Relaxed structures from a DFT study of the reaction O-SiMe3* + Ti(OiPr)4 → O-Ti(OiPr)3* + SiMe3(OiPr) (inhibitor's displacement; following O-H* + SiMe3(NMe2) → O-SiMe3* + HNMe2; the grafted Si is bonded to one O of the surface) on α-cristobalite SiO2(101) with 4.9 single silanols per nm²

They can include metastable forms and reference structures, such as a clean host or a free molecule. Learned potentials proposed many of the starting structures, and made any amorphous part.

A slab (C15H52O68Si33Ti), relaxed in r2SCAN+rVV10 with the first 40 atoms held:
169
Lattice="12.8567 0 0 -2.0524 12.6918 0 0 0 30" pbc="T T F"
H 7.08 2.814 6
H 3.353 5.987 6
H -0.375 9.16 6
H 8.755 12.333 6
H 1.73 0.184 6.474
H 10.859 3.357 6.474
H 7.132 6.53 6.474
H 3.405 9.703 6.474
O 5.86 1.102 7.332
O 2.133 4.275 7.332
O 11.262 7.448 7.332
O 7.535 10.621 7.332
Si 6.589 2.542 7.355
Si 2.862 5.715 7.355
Si -0.866 8.888 7.355
Si 8.264 12.061 7.355
Si 2.254 0.294 7.843
O 9.266 0.518 7.774
Si 11.383 3.467 7.843
O 5.539 3.691 7.774
Si 7.656 6.64 7.843
O 1.812 6.864 7.774
Si 3.929 9.813 7.843
O 10.942 10.037 7.774
O 0 2.816 7.898
O 9.129 5.989 7.898
O 5.402 9.162 7.898
O 1.675 12.335 7.898
Si 5.232 0.017 8.345
O 2.383 1.84 8.29
Si 1.505 3.19 8.345
O 11.512 5.013 8.29
Si 10.634 6.363 8.345
O 7.785 8.186 8.29
Si 6.907 9.536 8.345
O 4.058 11.358 8.29
O 7.806 2.577 8.414
O 4.078 5.75 8.414
O 0.351 8.923 8.414
O 9.48 12.096 8.414
Si 9.109 1.719 8.846
Si 10.776 11.236 8.846
O 10.406 2.68 8.864
Si 5.379 4.892 8.858
O 6.68 5.849 8.863
Si 1.651 8.066 8.85
O 2.954 9.02 8.864
O -0.776 12.19 8.866
O 5.241 0.649 9.835
O 1.494 3.836 9.821
O 10.666 7.02 9.815
O 6.937 10.171 9.827
O 8.948 1.121 10.337
O 1.466 7.492 10.349
O 10.537 10.637 10.325
O 5.214 4.333 10.369
O 9.215 5.356 11.225
Si 4.602 0.42 11.303
O 0.103 2.184 11.317
Si 0.872 3.609 11.289
Si 9.996 6.774 11.252
O 5.489 8.519 11.261
Si 6.278 9.935 11.275
O 1.73 11.715 11.268
O -0.145 4.815 11.646
O 8.969 7.972 11.59
O 5.266 11.145 11.611
O 3.613 1.645 11.665
Si 11.07 10.837 11.837
Si 9.437 1.351 11.861
Si 5.699 4.543 11.904
Si 1.949 7.722 11.876
O -0.326 10.173 11.996
O 3.413 7.09 12.127
O 10.898 0.73 12.151
O 9.564 2.927 12.2
O 7.176 3.94 12.155
O 2.077 9.286 12.249
O -1.632 12.4 12.195
O 5.803 6.11 12.287
Si 1.186 10.636 12.346
O 5.781 0.398 12.409
Si 12.458 1.085 12.404
O 2.081 3.666 12.354
Si 8.73 4.298 12.356
O 11.146 6.796 12.384
Si 4.953 7.478 12.386
O 7.439 9.948 12.404
Si 8.762 9.087 12.747
O 8.366 0.617 12.82
Si 3.376 2.792 12.788
Si -0.377 5.964 12.768
O 0.893 6.963 12.838
O 10.035 10.082 12.832
Si 5.074 12.269 12.766
O 4.67 3.76 12.872
O 9.011 4.942 13.833
O 1.313 11.292 13.799
O -0.037 1.615 13.888
O 5.118 8.165 13.859
H 9.936 4.903 14.123
O -0.732 5.334 14.215
H 6.024 8.231 14.189
O 8.458 8.353 14.173
H 4.709 10.647 14.246
O 4.987 11.569 14.227
O 3.078 2.175 14.258
H 8.783 7.45 14.269
H 2.144 1.954 14.388
H 2.464 5.113 14.445
H 12.154 1.989 14.513
H 9.516 2.053 14.585
H -0.045 4.905 14.773
H 0.885 8.57 15.14
H -1.385 10.62 15.184
H 8.747 12.676 15.179
Si 1.052 11.016 15.412
C 2.529 5.505 15.46
H 1.944 6.425 15.517
H 2.546 9.037 15.501
H -1.049 12.328 15.46
C 9.847 1.879 15.612
H 7.043 12.558 15.631
O 11.119 2.543 15.733
H 3.574 5.754 15.657
C 1.5 9.238 15.75
C -0.757 11.314 15.749
C 10.029 0.39 15.839
H 3.948 0.536 16.076
O 0.691 4.104 16.12
H 3.187 12.031 16.089
H 9.936 6.012 16.176
H 8.712 3.561 16.344
H -0.656 7.002 16.339
C 2.138 12.197 16.344
H 7.869 2.009 16.434
H 2.647 3.588 16.406
C 2.032 4.492 16.471
C 8.837 2.499 16.557
H 10.962 8.199 16.744
H 1.347 8.967 16.797
H -0.99 11.183 16.81
H 10.318 0.197 16.875
Ti 12.016 3.558 16.963
C 11.43 7.265 17.065
C 10.397 6.16 17.163
H 2.026 12.081 17.425
H 12.609 0.648 17.524
O 11.03 4.94 17.527
H 9.157 2.378 17.596
H 2.009 1.618 17.746
C 2.051 5.035 17.888
H 8.771 7.367 17.893
H 1.437 5.938 17.951
H -0.957 7.427 18.038
H 3.072 5.293 18.179
H 8.595 5.636 18.229
C 9.307 6.459 18.175
O 12.426 2.515 18.37
C 0.02 1.164 18.457
C 1.53 1.148 18.608
H 1.668 4.299 18.596
H 1.895 0.122 18.677
H 9.746 6.603 19.164
H 11.081 0.538 19.474
H 1.828 1.687 19.511
C 12.162 0.496 19.617
H 10.408 12.141 19.7
H 12.407 1.006 20.55

A slab (C15H52O68Si33Ti), relaxed in r2SCAN+rVV10 with the first 40 atoms held:
169
Lattice="12.8567 0 0 -2.0524 12.6918 0 0 0 30" pbc="T T F"
H 7.08 2.814 6
H 3.353 5.987 6
H -0.375 9.16 6
H 8.755 12.333 6
H 1.73 0.184 6.474
H 10.859 3.357 6.474
H 7.132 6.53 6.474
H 3.405 9.703 6.474
O 5.86 1.102 7.332
O 2.133 4.275 7.332
O 11.262 7.448 7.332
O 7.535 10.621 7.332
Si 6.589 2.542 7.355
Si 2.862 5.715 7.355
Si -0.866 8.888 7.355
Si 8.264 12.061 7.355
Si 2.254 0.294 7.843
O 9.266 0.518 7.774
Si 11.383 3.467 7.843
O 5.539 3.691 7.774
Si 7.656 6.64 7.843
O 1.812 6.864 7.774
Si 3.929 9.813 7.843
O 10.942 10.037 7.774
O 0 2.816 7.898
O 9.129 5.989 7.898
O 5.402 9.162 7.898
O 1.675 12.335 7.898
Si 5.232 0.017 8.345
O 2.383 1.84 8.29
Si 1.505 3.19 8.345
O 11.512 5.013 8.29
Si 10.634 6.363 8.345
O 7.785 8.186 8.29
Si 6.907 9.536 8.345
O 4.058 11.358 8.29
O 7.806 2.577 8.414
O 4.078 5.75 8.414
O 0.351 8.923 8.414
O 9.48 12.096 8.414
Si 9.109 1.721 8.849
Si 10.775 11.236 8.845
O 10.408 2.679 8.864
Si 5.379 4.892 8.857
O 6.68 5.849 8.864
Si 1.65 8.065 8.851
O 2.953 9.02 8.864
O -0.776 12.188 8.867
O 5.241 0.637 9.841
O 1.499 3.847 9.815
O 10.671 7.026 9.81
O 6.933 10.168 9.829
O 1.464 7.486 10.348
O 10.528 10.629 10.319
O 8.951 1.147 10.352
O 5.211 4.329 10.366
O 9.248 5.319 11.193
Si 10.005 6.75 11.243
Si 4.619 0.4 11.316
O 0.155 2.141 11.275
Si 0.889 3.585 11.283
O 5.489 8.507 11.259
Si 6.283 9.92 11.28
O 1.759 11.687 11.294
O 8.959 7.927 11.594
O 5.277 11.129 11.633
O 3.623 1.616 11.686
O -0.152 4.762 11.667
Si 11.069 10.807 11.829
Si 9.45 1.359 11.877
Si 5.707 4.533 11.898
Si 1.947 7.692 11.879
O -0.322 10.15 11.968
O 10.918 0.739 12.14
O 7.188 3.935 12.131
O 3.416 7.067 12.119
O -1.637 12.366 12.207
O 9.57 2.923 12.265
O 2.103 3.652 12.341
O 5.809 6.099 12.287
O 2.07 9.252 12.273
O 5.806 0.393 12.414
Si 12.485 1.074 12.38
Si 8.738 4.302 12.351
O 11.16 6.776 12.369
Si 4.953 7.463 12.382
O 7.45 9.921 12.402
Si 1.184 10.605 12.351
Si 8.763 9.047 12.747
O 8.394 0.599 12.832
Si 3.391 2.779 12.793
Si -0.381 5.924 12.775
O 0.898 6.914 12.834
O 10.044 10.034 12.823
Si 5.094 12.261 12.782
O 4.689 3.742 12.87
O 0.015 1.677 13.829
O 8.986 5.014 13.804
O 1.278 11.248 13.815
O 5.114 8.148 13.857
H 9.907 5.006 14.112
O -0.78 5.319 14.22
H 6.021 8.209 14.187
O 8.457 8.32 14.175
O 3.081 2.186 14.272
H 8.744 7.402 14.26
H 4.724 10.653 14.272
O 5 11.575 14.251
H 2.142 1.974 14.386
H 2.405 4.969 14.482
H 12.239 1.831 14.57
H 10.114 0.988 14.686
H -0.154 4.844 14.81
H -1.524 10.604 15.051
H 0.648 8.526 15.191
H -1.187 12.316 15.309
H 8.827 2.97 15.432
C 2.393 5.481 15.443
H 1.768 6.372 15.356
Si 0.9 10.977 15.402
H 2.319 8.945 15.571
C -0.92 11.306 15.633
C 10.13 1.276 15.742
H 3.413 5.802 15.667
C 1.277 9.192 15.79
H 7.998 1.468 15.865
O 11.304 2.089 15.911
H 3.804 0.48 16.133
C 8.884 2.077 16.055
O 0.59 4.05 16.156
H 10.797 6.231 16.247
H 3.01 11.945 16.222
H 9.121 12.176 16.339
C 1.95 12.132 16.407
H 7.353 12.053 16.384
C 1.879 4.574 16.54
H 9.213 5.462 16.487
C 10.254 0.02 16.582
H 2.548 3.712 16.641
H -1.207 11.195 16.682
H 1.093 8.964 16.844
C 9.968 6.105 16.947
H 8.881 2.38 17.105
Ti 12.184 3.139 17.124
H 9.52 7.083 17.134
H 1.546 0.834 17.48
H 1.764 12.011 17.478
H 10.261 0.273 17.646
H 1.072 6.15 17.759
C 1.756 5.303 17.867
O 11.078 4.24 17.989
C 10.451 5.485 18.247
H 2.729 5.687 18.179
O 0.226 2.16 18.326
C 1.199 1.134 18.478
H 10.505 12.276 18.585
H 2.833 2.524 18.747
H 1.381 4.643 18.651
H 11.209 6.138 18.702
H 8.564 4.612 18.798
C 9.323 5.261 19.238
C -1.499 12.634 19.162
C 2.373 1.685 19.268
H -0.78 11.819 19.264
H 3.132 0.913 19.408
H 8.856 6.212 19.502
H 9.699 4.792 20.148
H 0.206 0.227 20.157
H 2.035 2.025 20.249

A slab (C15H52O68Si33Ti), relaxed in r2SCAN+rVV10 with the first 40 atoms held:
169
Lattice="12.8567 0 0 -2.0524 12.6918 0 0 0 30" pbc="T T F"
H 7.08 2.814 6
H 3.353 5.987 6
H -0.375 9.16 6
H 8.755 12.333 6
H 1.73 0.184 6.474
H 10.859 3.357 6.474
H 7.132 6.53 6.474
H 3.405 9.703 6.474
O 5.86 1.102 7.332
O 2.133 4.275 7.332
O 11.262 7.448 7.332
O 7.535 10.621 7.332
Si 6.589 2.542 7.355
Si 2.862 5.715 7.355
Si -0.866 8.888 7.355
Si 8.264 12.061 7.355
Si 2.254 0.294 7.843
O 9.266 0.518 7.774
Si 11.383 3.467 7.843
O 5.539 3.691 7.774
Si 7.656 6.64 7.843
O 1.812 6.864 7.774
Si 3.929 9.813 7.843
O 10.942 10.037 7.774
O 0 2.816 7.898
O 9.129 5.989 7.898
O 5.402 9.162 7.898
O 1.675 12.335 7.898
Si 5.232 0.017 8.345
O 2.383 1.84 8.29
Si 1.505 3.19 8.345
O 11.512 5.013 8.29
Si 10.634 6.363 8.345
O 7.785 8.186 8.29
Si 6.907 9.536 8.345
O 4.058 11.358 8.29
O 7.806 2.577 8.414
O 4.078 5.75 8.414
O 0.351 8.923 8.414
O 9.48 12.096 8.414
Si 9.108 1.72 8.846
Si 10.775 11.236 8.845
O 10.407 2.678 8.865
Si 5.38 4.892 8.858
O 6.681 5.849 8.863
Si 1.651 8.066 8.852
O 2.954 9.021 8.864
O -0.776 12.189 8.866
O 5.244 0.638 9.839
O 1.499 3.84 9.82
O 10.661 7.015 9.817
O 6.942 10.175 9.825
O 8.935 1.123 10.336
O 10.529 10.636 10.322
O 5.218 4.331 10.368
O 1.471 7.496 10.353
O 9.242 5.339 11.249
O 5.512 8.504 11.249
Si 4.614 0.408 11.311
O 0.118 2.168 11.293
Si 0.88 3.598 11.288
Si 10.01 6.764 11.263
Si 6.287 9.926 11.272
O 1.745 11.701 11.29
O 8.976 7.955 11.608
O 5.265 11.124 11.614
O 3.624 1.632 11.67
O -0.141 4.795 11.661
Si 11.075 10.826 11.831
Si 9.441 1.335 11.855
Si 5.712 4.534 11.902
Si 1.961 7.715 11.881
O -0.322 10.157 11.969
O 10.907 0.709 12.108
O 7.189 3.929 12.147
O 3.43 7.091 12.12
O 9.572 2.904 12.22
O -1.619 12.388 12.195
O 5.816 6.1 12.29
O 2.078 9.276 12.273
O 5.797 0.392 12.414
Si 12.463 1.072 12.377
O 2.089 3.647 12.355
Si 8.743 4.281 12.374
O 11.174 6.802 12.379
Si 4.971 7.471 12.379
O 7.45 9.945 12.398
Si 1.181 10.621 12.355
O 8.384 0.587 12.819
Si 3.389 2.781 12.789
Si -0.364 5.953 12.778
O 0.918 6.938 12.841
Si 8.768 9.082 12.753
O 10.046 10.071 12.833
Si 5.082 12.25 12.77
O 4.681 3.752 12.869
O 5.145 8.167 13.848
O 1.26 11.272 13.815
O -0.063 1.617 13.863
O 9.003 4.912 13.858
H 9.918 4.86 14.176
O -0.734 5.343 14.225
H 6.053 8.211 14.178
O 8.443 8.37 14.184
H 4.782 10.604 14.235
O 4.983 11.546 14.229
O 3.105 2.167 14.263
H 8.826 7.499 14.335
H 2.177 1.932 14.402
H 12.108 2.019 14.442
H 2.481 5.075 14.467
H 9.425 1.98 14.619
H -0.072 4.895 14.799
H 10.886 0.006 15.104
H 0.673 8.558 15.195
H -1.483 10.751 15.184
Si 0.973 11.008 15.423
C 2.534 5.457 15.486
H 1.951 6.38 15.54
H 2.362 8.953 15.514
H -1.067 12.427 15.543
C 9.833 1.826 15.621
O 11.048 2.594 15.668
H 3.577 5.696 15.702
H 7.181 12.455 15.682
C 10.141 0.354 15.821
C 1.332 9.21 15.776
C -0.818 11.388 15.774
H 3.932 0.486 16.15
O 0.676 4.065 16.096
H 3.149 11.96 16.067
H 11.101 6.492 16.331
H 2.622 3.53 16.423
C 2.111 12.132 16.365
H 7.894 1.815 16.541
H 8.64 3.419 16.452
C 2.012 4.438 16.478
H 9.473 5.818 16.534
C 8.836 2.36 16.629
H 10.528 0.183 16.83
H 1.187 8.974 16.834
H -1.048 11.214 16.83
Ti 12.149 3.249 16.975
C 10.265 6.391 17.025
H 9.879 7.386 17.254
H 2.033 11.971 17.443
H 9.212 2.238 17.65
C 2.003 4.973 17.899
O -0.077 1.91 17.96
O 11.26 4.421 17.984
H 1.374 5.865 17.96
H 3.014 5.242 18.21
H 2.07 0.483 18.32
C 10.702 5.683 18.298
H 10.447 12.673 18.511
H 1.62 4.225 18.599
H 8.763 4.896 18.8
H 11.491 6.272 18.785
C 0.052 0.906 18.942
C 1.527 0.703 19.239
C 9.555 5.48 19.273
H 9.141 6.442 19.579
H 1.949 1.606 19.685
H 11.055 1.438 19.914
H -0.386 12.566 19.936
C 12.105 1.29 20.172
H 9.897 4.948 20.161
H 12.49 2.22 20.594
H 12.169 0.508 20.931

A slab (C15H52O68Si33Ti), relaxed in r2SCAN+rVV10 with the first 40 atoms held:
169
Lattice="12.8567 0 0 -2.0524 12.6918 0 0 0 30" pbc="T T F"
H 7.08 2.814 6
H 3.353 5.987 6
H -0.375 9.16 6
H 8.755 12.333 6
H 1.73 0.184 6.474
H 10.859 3.357 6.474
H 7.132 6.53 6.474
H 3.405 9.703 6.474
O 5.86 1.102 7.332
O 2.133 4.275 7.332
O 11.262 7.448 7.332
O 7.535 10.621 7.332
Si 6.589 2.542 7.355
Si 2.862 5.715 7.355
Si -0.866 8.888 7.355
Si 8.264 12.061 7.355
Si 2.254 0.294 7.843
O 9.266 0.518 7.774
Si 11.383 3.467 7.843
O 5.539 3.691 7.774
Si 7.656 6.64 7.843
O 1.812 6.864 7.774
Si 3.929 9.813 7.843
O 10.942 10.037 7.774
O 0 2.816 7.898
O 9.129 5.989 7.898
O 5.402 9.162 7.898
O 1.675 12.335 7.898
Si 5.232 0.017 8.345
O 2.383 1.84 8.29
Si 1.505 3.19 8.345
O 11.512 5.013 8.29
Si 10.634 6.363 8.345
O 7.785 8.186 8.29
Si 6.907 9.536 8.345
O 4.058 11.358 8.29
O 7.806 2.577 8.414
O 4.078 5.75 8.414
O 0.351 8.923 8.414
O 9.48 12.096 8.414
Si 9.109 1.719 8.849
Si 1.644 8.064 8.849
Si 10.779 11.24 8.844
O 10.408 2.678 8.863
Si 5.378 4.894 8.853
O 6.682 5.845 8.865
O 2.952 9.014 8.866
O -0.774 12.194 8.864
O 5.26 0.625 9.841
O 1.54 3.831 9.825
O 10.656 6.994 9.829
O 6.945 10.165 9.835
O 8.95 1.131 10.344
O 1.385 7.49 10.334
O 10.566 10.662 10.332
O 5.19 4.324 10.355
O 0.109 2.144 11.233
O 5.494 8.482 11.196
Si 4.629 0.372 11.303
Si 0.884 3.565 11.268
O 9.237 5.341 11.291
Si 10.019 6.758 11.288
Si 6.287 9.892 11.285
O 1.777 11.658 11.299
O 3.622 1.592 11.641
O -0.144 4.753 11.628
O 9.011 7.966 11.635
O 5.289 11.108 11.647
Si 1.939 7.655 11.844
Si -1.756 10.855 11.844
Si 9.436 1.344 11.872
Si 5.685 4.527 11.884
O 3.408 7.004 11.927
O -0.304 10.181 12.017
O 10.908 0.728 12.14
O 7.153 3.898 12.109
O 9.547 2.909 12.244
O -1.599 12.418 12.231
O 5.795 6.086 12.291
Si 4.914 7.449 12.309
O 2.07 9.207 12.273
O 5.788 0.379 12.428
Si 12.461 1.092 12.361
O 2.045 3.572 12.396
Si 8.695 4.274 12.388
O 11.201 6.773 12.393
O 7.435 9.866 12.43
Si 1.223 10.579 12.376
O 8.39 0.566 12.82
Si 3.38 2.736 12.759
O 4.643 3.74 12.846
Si -0.355 5.892 12.761
O 0.936 6.863 12.844
Si 8.812 9.089 12.789
O 10.046 10.132 12.824
Si 5.076 12.236 12.794
O 4.94 8.174 13.739
O -0.161 1.751 13.841
O 1.352 11.228 13.842
O 8.841 4.888 13.887
H 0.76 1.754 14.138
O 3.036 2.054 14.202
H 9.737 5.103 14.176
O -0.697 5.192 14.193
H -0.386 4.289 14.32
O 8.783 8.446 14.27
O 4.826 11.605 14.254
H 7.775 11.792 14.339
H 5.603 7.977 14.438
H 3.571 1.295 14.459
H 8.029 7.903 14.561
H 5.528 11.126 14.731
H 6.321 5.738 14.994
H 3.429 9.336 15.139
H 1.938 8.403 15.185
Si 1.472 10.81 15.445
C 7.801 11.754 15.434
H -0.779 9.775 15.533
H 9.62 10.59 15.516
H 9.848 12.346 15.483
H 9.856 1.198 15.626
C 2.46 9.253 15.632
H 8.24 0.486 15.707
O 6.615 7.625 15.696
H 4.141 6.64 15.791
O 6.963 10.645 15.809
H 3.184 12.552 15.826
C 9.23 11.539 15.881
C 9.279 0.349 16
C 6.259 6.246 15.963
H -0.846 11.471 16.017
C -0.255 10.556 16.09
H 10.447 7.781 16.182
C 2.26 12.254 16.325
H 3.639 0.422 16.397
H 8.275 5.705 16.48
C 4.839 6.174 16.488
H 4.548 5.13 16.621
H 2.629 9.021 16.687
Ti 6.999 9.108 16.779
C 7.274 5.63 16.902
H 9.297 11.559 16.973
H 9.344 0.34 17.091
H 7.046 4.573 17.055
H -0.23 10.257 17.142
C 10.559 7.633 17.257
H 2.516 11.976 17.351
H 4.763 6.687 17.45
H 10.112 6.676 17.53
H 11.623 7.597 17.496
O 8.557 8.922 17.577
H 10.408 9.703 17.788
H 7.254 6.133 17.874
C 9.893 8.763 18.02
O 5.735 9.193 18.047
H 5.138 11.735 18.501
H 3.313 9.973 18.858
H 6.773 11.418 19.1
C 5.406 9.757 19.303
C 5.712 11.245 19.29
H 3.745 8.4 19.546
C 9.889 8.544 19.522
C 3.944 9.471 19.594
H 9.362 7.62 19.765
H 10.912 8.467 19.895
H 9.395 9.373 20.031
H 6.03 9.263 20.062
H 5.454 11.701 20.248
H 3.674 9.831 20.589

A slab (C9H36O67Si32Ti), relaxed in r2SCAN+rVV10 with the first 40 atoms held:
145
Lattice="12.8567 0 0 -2.0524 12.6918 0 0 0 30" pbc="T T F"
H 7.08 2.814 6
H 3.353 5.987 6
H -0.375 9.16 6
H 8.755 12.333 6
H 1.73 0.184 6.474
H 10.859 3.357 6.474
H 7.132 6.53 6.474
H 3.405 9.703 6.474
O 5.86 1.102 7.332
O 2.133 4.275 7.332
O 11.262 7.448 7.332
O 7.535 10.621 7.332
Si 6.589 2.542 7.355
Si 2.862 5.715 7.355
Si -0.866 8.888 7.355
Si 8.264 12.061 7.355
Si 2.254 0.294 7.843
O 9.266 0.518 7.774
Si 11.383 3.467 7.843
O 5.539 3.691 7.774
Si 7.656 6.64 7.843
O 1.812 6.864 7.774
Si 3.929 9.813 7.843
O 10.942 10.037 7.774
O 0 2.816 7.898
O 9.129 5.989 7.898
O 5.402 9.162 7.898
O 1.675 12.335 7.898
Si 5.232 0.017 8.345
O 2.383 1.84 8.29
Si 1.505 3.19 8.345
O 11.512 5.013 8.29
Si 10.634 6.363 8.345
O 7.785 8.186 8.29
Si 6.907 9.536 8.345
O 4.058 11.358 8.29
O 7.806 2.577 8.414
O 4.078 5.75 8.414
O 0.351 8.923 8.414
O 9.48 12.096 8.414
Si 9.106 1.718 8.856
O 10.407 2.676 8.864
Si 5.378 4.892 8.851
O 6.68 5.849 8.863
Si 1.651 8.063 8.851
O 2.952 9.021 8.864
Si 10.779 11.238 8.851
O -0.776 12.194 8.864
O 5.231 0.689 9.812
O 1.519 3.829 9.824
O 10.657 6.999 9.826
O 6.915 10.187 9.823
O 5.195 4.315 10.349
O 1.473 7.46 10.339
O 10.577 10.66 10.346
O 8.935 1.144 10.36
O 9.206 5.334 11.249
O 5.474 8.518 11.238
O 1.734 11.717 11.202
Si 4.565 0.446 11.261
O 0.072 2.169 11.261
Si 0.852 3.59 11.268
Si 9.986 6.754 11.267
Si 6.256 9.936 11.27
O 3.558 1.65 11.639
O -0.17 4.8 11.595
O 8.964 7.959 11.598
O 5.229 11.125 11.641
Si 9.402 1.348 11.9
Si 5.668 4.536 11.882
Si 1.943 7.699 11.871
Si 11.077 10.858 11.874
O 7.136 3.92 12.144
O -0.308 10.241 12.088
O 10.874 0.749 12.173
O 5.799 6.104 12.243
O 3.412 7.091 12.151
O 2.065 9.271 12.193
O 9.507 2.914 12.281
Si 1.241 10.653 12.331
O -1.665 12.422 12.259
O 5.76 0.473 12.352
Si 12.428 1.116 12.396
O 2.006 3.629 12.396
Si 8.682 4.296 12.386
O 11.142 6.783 12.4
Si 4.96 7.475 12.373
O 7.43 9.957 12.385
Si -0.385 5.926 12.742
Si 8.747 9.088 12.74
Si 4.996 12.284 12.748
O 8.347 0.554 12.838
Si 3.332 2.782 12.787
O 4.612 3.776 12.838
O 0.883 6.927 12.823
O 10.028 10.072 12.829
O 5.196 8.149 13.84
O 1.532 11.32 13.754
O -0.174 1.772 13.867
O 8.907 4.982 13.851
H 6.113 8.158 14.148
H 0.747 1.774 14.17
O 2.983 2.146 14.227
H 9.814 4.945 14.183
O -0.721 5.212 14.169
O 8.395 8.373 14.163
O 4.62 11.626 14.198
H 8.76 7.495 14.317
H -0.298 4.366 14.35
H 4.89 10.723 14.406
H 3.671 1.624 14.718
H 6.181 2.759 14.682
H 2.875 7.887 15.038
H -0.522 12.297 15.011
H 7.36 1.516 15.141
H 1.301 8.634 15.389
H -1.133 9.94 15.383
Ti 2.293 11.625 15.401
C 6.645 2.246 15.525
O 4.777 0.724 15.561
C 2.179 8.16 15.833
H 10.377 11.001 15.811
C -0.536 11.906 16.038
H 7.192 2.984 16.114
O 3.259 10.291 16.133
C -1.464 10.707 16.085
H 1.852 7.248 16.336
C 5.597 1.559 16.383
O 0.787 11.474 16.364
H 0.118 0.696 16.732
H 4.797 8.18 16.665
H 4.93 2.318 16.813
C 2.86 9.098 16.814
H 1.819 1.153 16.928
C 1.111 0.324 16.989
H -1.478 10.28 17.09
H 4.811 12.659 17.088
C 4.093 8.479 17.444
C 6.212 0.74 17.503
H 2.147 9.392 17.595
H 3.82 7.594 18.021
H -0.958 12.646 18.016
H 5.438 0.259 18.105
H 4.584 9.19 18.109
H 6.809 1.377 18.158

A slab (C9H36O67Si32Ti), relaxed in r2SCAN+rVV10 with the first 40 atoms held:
145
Lattice="12.8567 0 0 -2.0524 12.6918 0 0 0 30" pbc="T T F"
H 7.08 2.814 6
H 3.353 5.987 6
H -0.375 9.16 6
H 8.755 12.333 6
H 1.73 0.184 6.474
H 10.859 3.357 6.474
H 7.132 6.53 6.474
H 3.405 9.703 6.474
O 5.86 1.102 7.332
O 2.133 4.275 7.332
O 11.262 7.448 7.332
O 7.535 10.621 7.332
Si 6.589 2.542 7.355
Si 2.862 5.715 7.355
Si -0.866 8.888 7.355
Si 8.264 12.061 7.355
Si 2.254 0.294 7.843
O 9.266 0.518 7.774
Si 11.383 3.467 7.843
O 5.539 3.691 7.774
Si 7.656 6.64 7.843
O 1.812 6.864 7.774
Si 3.929 9.813 7.843
O 10.942 10.037 7.774
O 0 2.816 7.898
O 9.129 5.989 7.898
O 5.402 9.162 7.898
O 1.675 12.335 7.898
Si 5.232 0.017 8.345
O 2.383 1.84 8.29
Si 1.505 3.19 8.345
O 11.512 5.013 8.29
Si 10.634 6.363 8.345
O 7.785 8.186 8.29
Si 6.907 9.536 8.345
O 4.058 11.358 8.29
O 7.806 2.577 8.414
O 4.078 5.75 8.414
O 0.351 8.923 8.414
O 9.48 12.096 8.414
Si 9.107 1.719 8.855
O 10.407 2.676 8.864
Si 5.378 4.892 8.852
O 6.68 5.849 8.863
Si 1.651 8.063 8.85
O 2.952 9.021 8.864
Si 10.78 11.238 8.852
O -0.776 12.194 8.864
O 5.229 0.682 9.815
O 1.52 3.832 9.822
O 10.657 7.002 9.825
O 6.914 10.182 9.825
O 1.468 7.455 10.335
O 10.58 10.662 10.347
O 8.937 1.145 10.359
O 5.196 4.32 10.352
O 9.199 5.341 11.245
O 1.735 11.72 11.225
Si 4.569 0.447 11.268
O 0.08 2.168 11.258
Si 0.854 3.592 11.266
Si 9.983 6.759 11.265
O 5.466 8.525 11.25
Si 6.254 9.94 11.274
O 3.562 1.654 11.639
O -0.173 4.798 11.594
O 8.964 7.966 11.595
O 5.234 11.137 11.637
Si 9.406 1.356 11.897
Si 5.668 4.54 11.886
Si 1.938 7.693 11.866
Si 11.078 10.859 11.877
O 7.136 3.925 12.149
O 3.407 7.083 12.145
O -0.309 10.24 12.094
O 10.878 0.757 12.171
O 2.064 9.264 12.188
O 9.512 2.923 12.273
O 5.797 6.108 12.25
Si 1.24 10.646 12.343
O -1.663 12.423 12.263
O 5.764 0.48 12.357
Si 12.432 1.119 12.394
O 2.009 3.635 12.393
Si 8.682 4.302 12.384
O 11.139 6.782 12.399
Si 4.951 7.476 12.379
O 7.427 9.958 12.389
Si -0.389 5.923 12.74
Si 8.746 9.091 12.741
Si 5.004 12.293 12.75
O 8.351 0.568 12.838
Si 3.332 2.785 12.786
O 4.613 3.778 12.842
O 0.878 6.924 12.822
O 10.025 10.076 12.83
O 8.911 4.987 13.848
O 1.532 11.286 13.779
O -0.17 1.781 13.863
O 5.168 8.146 13.851
H 0.753 1.787 14.163
O 2.974 2.145 14.223
H 9.82 4.951 14.177
O -0.726 5.207 14.166
H 6.081 8.151 14.171
O 8.401 8.37 14.163
O 4.645 11.636 14.201
H -0.313 4.355 14.34
H 8.76 7.488 14.307
H 4.904 10.729 14.399
H 6.215 2.638 14.645
H 3.647 1.602 14.71
H 2.641 8.091 14.877
H -0.517 12.347 15.006
H 7.346 1.405 15.233
H -1.261 10.026 15.38
Ti 2.249 11.593 15.443
C 6.63 2.17 15.539
O 4.725 0.694 15.582
H 1.218 8.585 15.824
H 10.303 11.163 15.778
C 2.222 8.156 15.881
C -0.567 11.96 16.034
H 7.165 2.935 16.106
C -1.561 10.815 16.071
O 3.267 10.306 16.17
H 2.141 7.144 16.283
C 5.532 1.555 16.389
O 0.725 11.453 16.382
H 0.159 0.824 16.709
H 4.865 2.352 16.746
H 4.117 8.575 16.79
C 3.112 9.015 16.761
H 1.88 1.194 16.919
C 1.13 0.402 16.976
H -1.616 10.398 17.079
H 4.675 12.67 17.235
C 6.079 0.789 17.578
H 1.084 0.037 18.004
H 1.588 9.627 18.148
H 5.268 0.36 18.171
H 6.664 1.448 18.222
C 2.578 9.168 18.173
H 2.501 8.192 18.656
H 3.241 9.797 18.767
